Computed values

According to LAK on r2SCAN geometries, an O atom (bonded to 4 Zn; 3.72 Å from the defect) at an O vacancy holding one H (charge +1; as H on metal; the missing O was bonded to 2 Ga and 1 Zn; nearest metals Ga at 1.8 Å, Ga at 1.8 Å, Zn at 2.6 Å, Zn at 3.2 Å and Ga at 3.4 Å) in a-In–Ga–Zn–O with cation ratio In:Ga:Zn = 1:3:6 (remark: such values missed their lab check; a learned potential made the glass) has an oxygen-17 quadrupolar coupling C_Q of 1.29 MHz.

At the HSE06 on r2SCAN geometries level, an O atom (bonded to 4 In; 3.90 Å from the defect) at interstitial H (charge +1; as a hydroxyl; nearest metals In at 2.5 Å, In at 2.6 Å, Ga at 2.6 Å, In at 3.0 Å and In at 3.3 Å) in amorphous In-Ga mixed oxide with a molar In-to-Ga ratio of 2:1 (remark: such values missed their lab check; a learned potential made the glass) shows an oxygen-17 quadrupolar coupling C_Q of 2.20 MHz.

According to HSE06 on r2SCAN geometries, an O atom (bonded to 3 In and 1 Zn; 2.64 Å from the defect) at an O vacancy with one H 2.5 Å away (charge -1; as H on metal; the missing O was bonded to 2 In and 1 Ga; the metals nearest to the vacant site are In at 1.4 Å, Ga at 1.6 Å, In at 2.2 Å, In at 3.2 Å and In at 3.5 Å) in amorphous In-Ga-Zn oxide (In:Ga:Zn = 10:1:1) (remark: such values missed their lab check; a learned potential made the glass; metals trap two of the electrons, and in HSE06 such forms are almost never as stable as charge +1) has an oxygen-17 quadrupolar coupling C_Q of 3.55 MHz.

According to r2SCAN with semicore states, an O atom (bonded to 3 In and 1 Ga at 1.90 to 2.25 Å) in a-In–Ga–Zn–O with cation ratio In:Ga:Zn = 2:3:1 (defect-free, melt-quenched sample 8) (remark: such values missed their lab check; a learned potential made the glass) has an oxygen-17 quadrupolar coupling C_Q of 2.54 MHz.

According to r²SCAN, an O atom (of a hydroxyl; neighbours In at 2.14 Å (which has 5 O), In at 2.20 Å (6 O); H at 1.001 Å; 1.0 Å from the defect) at interstitial H (charge -1; as a hydroxyl; nearest metals Ga at 2.3 Å, In at 2.3 Å, In at 2.6 Å, In at 2.9 Å and Ga at 2.9 Å) in a-In–Ga–Zn–O with cation ratio In:Ga:Zn = 3:2:1 (remark: such values missed their lab check; a learned potential made the glass; it may ionize in a larger cell; metals trap two of the electrons, and in HSE06 such forms are almost never as stable as charge +1) has an oxygen-17 quadrupolar coupling C_Q of 5.10 MHz and an electric field gradient asymmetry parameter of 0.27.

According to r²SCAN, an O atom (bonded to 4 In; 3.31 Å from the defect) at an O vacancy holding one H (charge +1; as H on metal; the missing O was bonded to 4 In; nearest metals In at 2.1 Å, In at 2.2 Å, In at 2.6 Å, In at 2.6 Å and In at 3.7 Å) in amorphous In-Ga-Zn oxide (In:Ga:Zn = 3:1:1) (remark: such values missed their lab check; a learned potential made the glass) has an oxygen-17 quadrupolar coupling C_Q of -4.59 MHz and an electric field gradient asymmetry parameter of 0.32.

At the LAK on r2SCAN geometries level, an O atom (bonded to 1 In and 3 Zn; 3.62 Å from the defect) at an O vacancy holding two H (charge 0; as two H on metals; the missing O was bonded to 3 In and 1 Zn; nearest metals In at 2.0 Å, Zn at 2.3 Å, In at 2.5 Å, In at 2.5 Å and Zn at 2.6 Å) in a-In–Ga–Zn–O with cation ratio In:Ga:Zn = 2:1:3 (remark: such values missed their lab check; a learned potential made the glass) shows an oxygen-17 quadrupolar coupling C_Q of 2.55 MHz.

According to LAK on r2SCAN geometries, an O atom (bonded to 2 In and 1 Ga; 3.61 Å from the defect) at interstitial H (charge +1; as a hydroxyl; nearest metals Ga at 2.4 Å, Ga at 2.4 Å, In at 2.8 Å, In at 2.9 Å and Ga at 3.0 Å) in amorphous In-Ga mixed oxide with a molar In-to-Ga ratio of 1:1 (remark: such values missed their lab check; a learned potential made the glass; includes a lasting rearrangement of the glass) has an oxygen-17 quadrupolar coupling C_Q of 5.92 MHz.

At the LAK on r2SCAN geometries level, an O atom (bonded to 2 Ga and 2 Zn; 3.14 Å from the defect) at interstitial H (charge -1; as H on metal; nearest metals Zn at 1.7 Å, Zn at 1.7 Å, Ga at 2.6 Å, Ga at 3.0 Å and Zn at 3.4 Å) in amorphous Ga-Zn mixed oxide with a molar Ga-to-Zn ratio of 1:1 (remark: such values missed their lab check; a learned potential made the glass; the structure isn't a minimum in HSE06; usually not the lowest form at this charge) shows an oxygen-17 quadrupolar coupling C_Q of -3.45 MHz.

At the LAK on r2SCAN geometries level, an O atom (bonded to 1 Ga and 3 Zn at 1.89 to 2.23 Å) in amorphous Ga-Zn oxide (Ga:Zn = 1:5) (defect-free, quenched sample 3) (remark: such values missed their lab check; a learned potential made the glass) shows an oxygen-17 quadrupolar coupling C_Q of 2.36 MHz.

According to LAK on r2SCAN geometries, an O atom (bonded to 1 In and 3 Zn; 3.08 Å from the defect) at an O vacancy (charge 0; the missing O was bonded to 1 In and 3 Zn; nearest metals Zn at 1.5 Å, Zn at 1.5 Å, In at 2.1 Å, Zn at 2.5 Å and Zn at 3.0 Å) in amorphous In-Zn mixed oxide with a molar In-to-Zn ratio of 1:3 (remark: such values missed their lab check; a learned potential made the glass; it may ionize in a larger cell) has an oxygen-17 quadrupolar coupling C_Q of 4.00 MHz.

At the LAK on r2SCAN geometries level, an O atom (bonded to 2 In and 1 Ga; 2.78 Å from the defect) at an O vacancy with one H 2.3 Å away (charge -1; as H on metal; the missing O was bonded to 1 In, 1 Ga and 1 Zn; the metals nearest to the vacant site are Ga at 1.6 Å, In at 1.8 Å, Zn at 2.6 Å, Zn at 2.9 Å and Ga at 3.4 Å) in a-In–Ga–Zn–O with cation ratio In:Ga:Zn = 2:1:1 (remark: such values missed their lab check; a learned potential made the glass; metals trap two of the electrons, and in HSE06 such forms are almost never as stable as charge +1) shows an oxygen-17 quadrupolar coupling C_Q of 4.04 MHz.

At the r²SCAN level, an O atom (bonded to 2 In and 1 Ga; 2.34 Å from the defect) at an O vacancy (charge +2; the missing O was bonded to 2 In and 1 Ga; nearest metals In at 2.1 Å, Ga at 2.2 Å, In at 2.5 Å, In at 2.9 Å and In at 3.1 Å) in amorphous In-Ga mixed oxide with a molar In-to-Ga ratio of 1:2 (remark: such values missed their lab check; a learned potential made the glass; includes a lasting rearrangement of the glass) shows an oxygen-17 quadrupolar coupling C_Q of 5.73 MHz and an electric field gradient asymmetry parameter of 0.31.

At the r²SCAN level, an O atom (bonded to 3 In; 3.08 Å from the defect) at an O vacancy holding one H (charge +1; as H on metal; the missing O was bonded to 4 In; nearest metals In at 2.3 Å, In at 2.4 Å, In at 2.5 Å, In at 2.6 Å and In at 3.5 Å) in amorphous In$_{2}$O$_{3}$ (remark: such values missed their lab check; a learned potential made the glass) shows an oxygen-17 quadrupolar coupling C_Q of 5.66 MHz and an electric field gradient asymmetry parameter of 0.49.

According to LAK on r2SCAN geometries, an O atom (bonded to 2 In, 1 Ga and 1 Zn; to 1 In, 1 Ga and 1 Zn without the defect; 3.62 Å from the defect) at interstitial H (charge -1; as a hydroxyl; nearest metals In at 2.6 Å, In at 2.6 Å, In at 2.6 Å, Ga at 2.7 Å and Zn at 2.9 Å) in a-In–Ga–Zn–O with cation ratio In:Ga:Zn = 5:1:6 (remark: such values missed their lab check; a learned potential made the glass; it may ionize in a larger cell; metals trap two of the electrons, and in HSE06 such forms are almost never as stable as charge +1; includes a lasting rearrangement of the glass) has an oxygen-17 quadrupolar coupling C_Q of 1.39 MHz.

At the LAK on r2SCAN geometries level, an O atom (bonded to 3 Ga and 1 Zn at 1.84 to 2.19 Å) in a-In–Ga–Zn–O with cation ratio In:Ga:Zn = 1:4:1 (defect-free, melt-quenched sample 4) (remark: such values missed their lab check; a learned potential made the glass) shows an oxygen-17 quadrupolar coupling C_Q of 3.32 MHz.

At the HSE06 on r2SCAN geometries level, an O atom (bonded to 3 Ga; 3.72 Å from the defect) at an O vacancy holding one H (charge -1; as H on metal; the missing O was bonded to 3 Ga; nearest metals Ga at 1.6 Å, Ga at 1.9 Å, Ga at 2.1 Å, Ga at 3.2 Å and Ga at 3.4 Å) in amorphous Ga$_{2}$O$_{3}$ (remark: such values missed their lab check; a learned potential made the glass; metals trap two of the electrons) shows an oxygen-17 quadrupolar coupling C_Q of 5.86 MHz.

According to r²SCAN, an O atom (bonded to 1 In, 1 Ga and 2 Zn; 3.11 Å from the defect) at an O vacancy (charge +2; the missing O was bonded to 1 In, 1 Ga and 1 Zn; nearest metals In at 2.1 Å, Ga at 2.4 Å, Zn at 2.7 Å, Ga at 3.6 Å and Ga at 3.7 Å) in a-InGaZnO$_{4}$ cooled at a rate of 3 × 10¹² K/s (remark: such values missed their lab check; a learned potential made the glass; includes a lasting rearrangement of the glass) has an oxygen-17 quadrupolar coupling C_Q of -2.62 MHz and an electric field gradient asymmetry parameter of 0.69.

At the HSE06 on r2SCAN geometries level, an O atom (bonded to 2 Ga and 1 Zn; 3.35 Å from the defect) at an O vacancy (charge 0; the missing O was bonded to 2 Ga and 1 Zn; nearest metals Ga at 1.5 Å, Ga at 1.6 Å, Zn at 2.4 Å, Zn at 3.1 Å and Ga at 3.2 Å) in amorphous Ga-Zn oxide (Ga:Zn = 2:1) (remark: such values missed their lab check; a learned potential made the glass; the sign means little, as η is near 1) shows an oxygen-17 quadrupolar coupling C_Q of 5.60 MHz.

According to LAK on r2SCAN geometries, an O atom (bonded to 3 Ga at 1.87 to 1.98 Å) in amorphous Ga-Zn mixed oxide with a molar Ga-to-Zn ratio of 5:1 (defect-free, melt-quenched sample 4) (remark: such values missed their lab check; a learned potential made the glass) has an oxygen-17 quadrupolar coupling C_Q of 4.86 MHz.

According to r²SCAN, an O atom (bonded to 1 In and 3 Zn; 3.27 Å from the defect) at an O vacancy (charge 0; the missing O was bonded to 1 In and 2 Zn; nearest metals Zn at 1.6 Å, Zn at 1.6 Å, In at 1.9 Å, Zn at 3.3 Å and Zn at 3.4 Å) in amorphous In-Zn mixed oxide with a molar In-to-Zn ratio of 1:2 (remark: such values missed their lab check; a learned potential made the glass) has an oxygen-17 quadrupolar coupling C_Q of -2.20 MHz and an electric field gradient asymmetry parameter of 0.75.

At the LAK on r2SCAN geometries level, an O atom (bonded to 3 In and 1 Zn; 3.05 Å from the defect) at interstitial H (charge -1; as a hydroxyl; nearest metals Zn at 2.6 Å, Zn at 2.6 Å, In at 2.6 Å, In at 2.6 Å and Ga at 2.7 Å) in a-In–Ga–Zn–O with cation ratio In:Ga:Zn = 5:1:3 (remark: such values missed their lab check; a learned potential made the glass; metals trap two of the electrons, and in HSE06 such forms are almost never as stable as charge +1; includes a lasting rearrangement of the glass) shows an oxygen-17 quadrupolar coupling C_Q of -1.96 MHz.

According to HSE06 on r2SCAN geometries, an O atom (bonded to 4 Zn; 3.30 Å from the defect) at an O vacancy holding one H (charge -1; as H on metal; the missing O was bonded to 1 In and 3 Zn; nearest metals Zn at 1.6 Å, Zn at 1.9 Å, In at 2.1 Å, Zn at 2.5 Å and Zn at 3.1 Å) in amorphous In-Zn mixed oxide with a molar In-to-Zn ratio of 1:5 (remark: such values missed their lab check; a learned potential made the glass; it may ionize in a larger cell; metals trap two of the electrons, and in HSE06 such forms are almost never as stable as charge +1; the sign means little, as η is near 1) has an oxygen-17 quadrupolar coupling C_Q of -1.97 MHz.

At the LAK on r2SCAN geometries level, an O atom (bonded to 3 In and 1 Zn; 2.97 Å from the defect) at an O vacancy (charge 0; the missing O was bonded to 3 In; nearest metals In at 1.9 Å, In at 1.9 Å, In at 2.3 Å, Zn at 3.5 Å and Zn at 3.5 Å) in amorphous In-Ga-Zn oxide (In:Ga:Zn = 3:1:2) (remark: such values missed their lab check; a learned potential made the glass) shows an oxygen-17 quadrupolar coupling C_Q of -2.45 MHz.

At the LAK on r2SCAN geometries level, an O atom (bonded to 1 Ga and 3 Zn at 1.86 to 2.05 Å) in amorphous Ga-Zn oxide (Ga:Zn = 1:2) (defect-free, quenched sample 6) (remark: such values missed their lab check; a learned potential made the glass) shows an oxygen-17 quadrupolar coupling C_Q of -2.99 MHz.

At the r²SCAN level, an O atom (bonded to 2 In and 1 Zn; to 2 In, 1 Ga and 1 Zn without the defect; 3.11 Å from the defect) at interstitial H (charge -1; as H on metal; nearest metals Ga at 1.6 Å, Ga at 1.9 Å, Zn at 3.1 Å, In at 3.1 Å and Ga at 3.4 Å) in a-In–Ga–Zn–O with cation ratio In:Ga:Zn = 2:1:2 (remark: such values missed their lab check; a learned potential made the glass; usually not the lowest form at this charge; includes a lasting rearrangement of the glass) shows an oxygen-17 quadrupolar coupling C_Q of 4.72 MHz and an electric field gradient asymmetry parameter of 0.40.

At the r²SCAN level, an O atom (neighbours Ga at 1.84 Å (which has 4 O), Ga at 1.88 Å (4 O), Ga at 1.98 Å (5 O), In at 2.53 Å (6 O); 2.4 Å from the defect) at an O vacancy (charge +2; the missing O was bonded to 1 In, 2 Ga and 1 Zn; nearest metals In at 2.1 Å, Zn at 2.3 Å, Ga at 2.4 Å, Ga at 2.4 Å and In at 2.8 Å) in a-In–Ga–Zn–O with cation ratio In:Ga:Zn = 1:3:2 (remark: such values missed their lab check; a learned potential made the glass) shows an oxygen-17 quadrupolar coupling C_Q of 3.84 MHz and an electric field gradient asymmetry parameter of 0.30.

According to r²SCAN, an O atom (of a hydroxyl; neighbours Ga at 1.93 Å (which has 4 O), Ga at 2.03 Å (5 O), In at 2.46 Å (6 O); H at 0.997 Å; 1.0 Å from the defect) at interstitial H (charge +1; as a hydroxyl; nearest metals Ga at 2.5 Å, In at 2.6 Å, Ga at 2.6 Å, Ga at 2.7 Å and In at 2.8 Å) in amorphous In-Ga oxide (In:Ga = 1:5) (remark: such values missed their lab check; a learned potential made the glass) has an oxygen-17 quadrupolar coupling C_Q of -4.84 MHz and an electric field gradient asymmetry parameter of 0.60.

According to LAK on r2SCAN geometries, an O atom (bonded to 2 In and 1 Zn; to 2 In and 2 Zn without the defect; 2.38 Å from the defect) at an O vacancy (charge 0; the missing O was bonded to 3 In and 1 Zn; nearest metals In at 1.6 Å, Zn at 1.8 Å, In at 2.0 Å, In at 2.9 Å and In at 3.7 Å) in amorphous In-Zn mixed oxide with a molar In-to-Zn ratio of 2:1 (remark: such values missed their lab check; a learned potential made the glass; includes a lasting rearrangement of the glass) has an oxygen-17 quadrupolar coupling C_Q of 3.87 MHz.